DFT results

With HSE06-D3(BJ)//r2SCAN+rVV10 with a ωB97M-V cluster correction, we obtain for the reaction Si-H* + TaCl5 → Si-Cl* + TaHCl4 (ligand's swap with surface hydrogen) on H/Si(100)-(2×1) with one H at each end of every dimer (simulation box cross-sectional area: 1.18 nm2) (remark: not checked against measurements) an E_ads before reaction (negative = bound) of -0.94 eV, an E_rxn (non-interacting reactants to non-interacting products) of 0.18 eV, an energy of the adsorbed products relative to the separated reactants, prior to desorption of -0.41 eV and a gaseous product desorption energy of 0.59 eV.
With r2SCAN+rVV10, we obtain for the reaction Ge-O-H* + LaCp3 → Ge-O-La(C5H5)2* + CpH (next cycle's ligand exchange; following O-H* + GeCl4 → O-GeCl3* + HCl and then O-GeCl3* + H2O → O-GeCl2(OH)* + HCl and then O-GeCl2(OH)* + H2O → O-GeCl(OH)2* + HCl and then O-GeCl(OH)2* + H2O → O-Ge(OH)3* + HCl; the grafted Ge is bonded to one O of the surface) on α-cristobalite SiO2(101) with 4.9 single silanols per nm² (1.63 nm² cell) (remark: not checked against measurements) an E_ads before reaction (negative = bound) of -1.47 eV, an E_rxn (non-interacting reactants to non-interacting products) of -0.46 eV, an energy of the separated products relative to the separated reactants for the best site identified of -0.91 eV, an energy of the adsorbed products relative to the separated reactants, prior to desorption of -1.22 eV and a gaseous product desorption energy of 0.76 eV.
Calculations on the etch step (*Ge)3Ge(CH3) + HCl(g) → (*Ge)2GeCl(CH3) + *GeH (HCl breaking the Ge-Ge back bond) on Ge(111), with one H on each top Ge atom (1.25 nm² cell) with ωB97M-V//r2SCAN+rVV10 (remark: not checked against measurements) yield a reactant adsorption energy before reaction (negative means binding) of -0.14 eV and a reaction energy relative to the separated reactants of 0.42 eV.
Calculations on the etch step (*N)2(*NH)Ti(NH2) + HF(g) → (*N)2(*NH)TiF + NH3(g) (HF replacing NH2; Ti in place of the reacting Si atom) on β-Si3N4(0001) (NH2: 6.0 nm⁻², NH: 6.0 nm⁻²) (simulation box with 1.50 nm² in-plane area) with rev-vdW-DF2//r2SCAN+rVV10 (remark: not checked against measurements; a proton is already shared or passed in the adsorbed state) yield an E_ads of the reactant (negative if bound) of -1.14 eV.
Calculations on the reaction AsH2C(CH3)3(g) → AsHC(CH3)3* + H* (dissociative adsorption; AsHC(CH3)3 goes to the In atom and H to the As atom) at a threefold atom at the trench's edge and the dimer atom that it bears (bare In and bare As) on adsorbate-free InAs(001)-β2(2×4) (slab model with a 2.96 nm² lateral cell) with rev-vdW-DF2//r2SCAN+rVV10 (remark: not checked against measurements) yield a reactant adsorption energy (negative if bound) of -0.82 eV and a reaction energy from separated reactants to product of -0.72 eV.
Calculations on the ligand transfer F* + BFCl2 → Cl* + BF2Cl, which hands Cl to a top Li atom (originally bonded to 5 F) on LiF(100) (periodic surface cell, 1.18 nm² in area) with r2SCAN+rVV10 (remark: not checked against measurements) yield a reactant adsorption energy before reaction (negative means binding) of -0.97 eV, an energy of the separated products relative to the separated reactants of -0.34 eV, a ΔE_rxn (separated reactants → adsorbed products, before desorption) of -0.70 eV and an E_des of the gaseous product of 0.35 eV.
Calculations on the ligand transfer F* + CH3COOH → CH3COO* + HF, which hands CH3COO to a top Zn atom (originally bonded to 4 F and 1 O) on fluorinated wurtzite ZnO(10-10), with 11.9 F per nm² (1.34 nm² cell) with rev-vdW-DF2//r2SCAN+rVV10 (remark: not checked against measurements; the surface is metastable, as it has a lower form) yield a reactant adsorption energy before reaction (negative means binding) of -1.02 eV, an energy of the separated products relative to the separated reactants of -0.18 eV, a ΔE_rxn (separated reactants → adsorbed products, before desorption) of -0.61 eV, an E_des of the gaseous product of 0.43 eV and an energy change of reaction at infinite separation of reactants and products, using the lowest-energy form of the surface found of -0.28 eV.
Calculations on the reaction B(C2H5)3(g) + H* → B(C2H5)2* + C2H6(g) (exchange with a surface group; the molecule's C atom bonds to the surface group's H atom, and the rest of the molecule stays on the surface) at a surface N atom on hydrogen-covered GaN(000-1) (75% H coverage of the top-layer atoms, lateral cell area 1.05 nm²) with HSE06-D3(BJ)//r2SCAN+rVV10 (remark: not checked against measurements) yield a reactant adsorption energy (negative if bound) of -0.80 eV, a reaction energy with both reactants and products at infinite separation of -1.07 eV, a ΔE_rxn from the separated reactants to the adsorbed products, prior to desorption of -1.44 eV and a product desorption energy of 0.37 eV.
Calculations on the reaction AlCl3 → AlCl2* + Cl* (dissociative adsorption) on bare Cu(111) (0.88 nm² cell) with r2SCAN+rVV10 (remark: not checked against measurements) yield a reactant adsorption energy (negative if bound) of -1.62 eV and a reaction energy from separated reactants to product of -1.55 eV.
Calculations on the reaction O-H* + InMe2Cl → O-InMeCl* + CH4 (first ligand exchange) on hydroxylated bixbyite In2O3(111) with 3.4 bridging OH/nm² (slab model with a 1.78 nm² lateral cell) with rev-vdW-DF2//r2SCAN+rVV10 (remark: not checked against measurements) yield a reactant adsorption energy (negative if bound) of -1.75 eV, a reaction energy with both reactants and products at infinite separation of -1.95 eV, a ΔE_rxn from the separated reactants to the adsorbed products, prior to desorption of -2.03 eV and a product desorption energy of 0.08 eV.
With rev-vdW-DF2//r2SCAN+rVV10, we obtain for the etch step COF2(g) → COF (on 1 Al and 1 O) + F (on 1 Al), with the surface's Al-Al, Al-O and Al-O parted (COF2 breaking its C-F bond) on pristine (0001) facet of α-Al2O3 (simulation box with 1.37 nm² in-plane area) (remark: not checked against measurements) an E_ads of the reactant (negative if bound) of -0.78 eV and a product energy relative to the separated reactants of -2.71 eV.
With ωB97M-V//r2SCAN+rVV10, we obtain for the reaction C3H8(g) → CH(CH3)2* + H* (dissociative adsorption; CH(CH3)2 goes to the Al adatom and H to the N rest atom) at an adatom and the nearest rest atom (bare Al and bare N) on clean AlN(000-1) with a 2×2 Al-adatom reconstruction (slab model with a 1.00 nm² lateral cell) (remark: not checked against measurements) a reactant adsorption energy (negative if bound) of -0.72 eV and a reaction energy from separated reactants to product of -2.45 eV.
Calculations on the ligand transfer F* + AlCl(CH3)2 → CH3* + AlFCl(CH3), which hands CH3 to a top Hf atom (originally bonded to 6 F; already with 2 CH3 in place of as many F) on HfF4(100) (periodic surface cell, 1.52 nm² in area) with ωB97M-V//r2SCAN+rVV10 (remark: not checked against measurements) yield a reactant adsorption energy before reaction (negative means binding) of -1.60 eV and an energy change of reaction at infinite separation of reactants and products, using the lowest-energy form of the surface found of 1.13 eV.
With r2SCAN+rVV10, we obtain for the reaction H(g) + NH2* → NH* + H2(g) (abstraction by a radical) at a surface Si atom on otherwise H-covered 3C-SiC(001)-2×1 (a neighbouring Si bears H, 1.52 nm² cell) (remark: not checked against measurements; an electron probably moves on adsorption; the surface has already gained unpaired spins) a reactant adsorption energy (negative if bound) of -0.83 eV.
Calculations on the ligand transfer F* + SiBr4 → Br* + SiFBr3, which hands Br to a top Zr atom (originally bonded to 6 F) on (-111)-oriented β-ZrF4 surface (periodic surface cell, 1.80 nm² in area) with rev-vdW-DF2//r2SCAN+rVV10 (remark: not checked against measurements) yield a reactant adsorption energy before reaction (negative means binding) of -0.40 eV, an energy of the separated products relative to the separated reactants of -0.18 eV, a ΔE_rxn (separated reactants → adsorbed products, before desorption) of -0.59 eV and an E_des of the gaseous product of 0.41 eV.
Calculations on the ligand transfer F* + SiCl2(CH3)2 → Cl* + SiFCl(CH3)2, which hands Cl to a top Y atom (originally bonded to 3 O and 3 F) on bixbyite-structure Y2O3(111) fluorinated to 3.1 F per nm² (periodic surface cell, 1.94 nm² in area) with r2SCAN+rVV10 (remark: not checked against measurements; the reagent may bind far more strongly at the surface's O) yield a reactant adsorption energy before reaction (negative means binding) of -0.77 eV.
Calculations on the reaction H(g) + NH2* → NH* + H2(g) (abstraction by a radical) at a surface C atom on otherwise H-terminated diamond (111) surface (H* on an C next to the site, 0.88 nm² cell) with HSE06-D3(BJ)//r2SCAN+rVV10 with a ωB97M-V cluster correction (remark: not checked against measurements) yield a reactant adsorption energy (negative if bound) of 0.04 eV, a reaction energy with both reactants and products at infinite separation of -0.12 eV, a ΔE_rxn from the separated reactants to the adsorbed products, prior to desorption of -0.19 eV and a product desorption energy of 0.06 eV.